DFT results

When tetragonal Mn3PtH (space group P-4m2) is calculated with r²SCAN, the formation energy is -0.37 eV per atom. When HgW3O9 (space group P63cm) is calculated with HSE06, the net magnetic moment is 0.00 μB per atom. When Al$_{12}$C$_{12}$VY$_3$(0001) surface (space group #164) is calculated with r²SCAN, the surface energy is 2.29 J/m². We ran r²SCAN on In$_2$NbO$_3$ (space group #1) and found that its density is 6.38 g/cm³, its energy above competing phases is 26 meV/atom, its cohesive energy is 5.23 eV/atom and its states at Fermi level is 0.15 per eV per atom. When In$_3$S$_4$Sb (space group #12) is calculated with r²SCAN+rVV10, the volume is 26.2 Å³ per atom. When N$_3$Nb$_2$V (space group #187) is calculated with r²SCAN, the shear modulus is 205 GPa and the Young's modulus is 503 GPa. When As$_2$Sr$_4$Te (space group #122) is calculated with HSE06, the theoretical band gap is 2.22 eV. When AlAs$_2$Ti (space group #156) is calculated with r²SCAN+rVV10, the volume is 20.4 Å³ per atom. We ran r²SCAN+U on FeMnO$_3$ (space group #9) and found that its volume is 10.2 Å³ per atom. When AuMgTi$_2$ (space group #6) is calculated with r²SCAN, the formation energy is -0.35 eV per atom. We ran r²SCAN+U on AlMnO$_5$Zr (space group #36) (remark: the magnetic order is undecided) and found that its largest atomic moment is 3.28 μB, its magnetisation is 0.49 T and its lead of parallel spins over the best other order is 0.0 meV per magnetic atom. We ran r²SCAN on Ag2SiO3 (space group P212121) and found that its density is 6.01 g/cm³, its energy above competing phases is 13 meV/atom and its cohesive energy is 4.71 eV/atom. Experiment gives it a density of 6070 kg/m³ (orthorhombic). When CoCrErSi$_2$ (space group #129) is calculated with r²SCAN (remark: 4f moments left out), the largest atomic moment is 2.74 μB, the magnetisation is 0.00 T, the size of the spin polarisation at Fermi level is 0.00 % and the lead of parallel spins over the best other order is -342 meV per magnetic atom. We ran HSE06 on silver orthovanadate (space group #63) and found that its theoretical least direct gap is 2.87 eV, its density is 5.67 g/cm³ and its energy above competing phases is 21 meV/atom. When AlRu$_3$Sb$_4$ (space group #10) is calculated with r²SCAN+rVV10, the formation energy is -0.37 eV per atom. We ran r²SCAN on O$_5$Sr$_2$Te (space group #33) and found that its net magnetic moment is 0.00 μB per atom.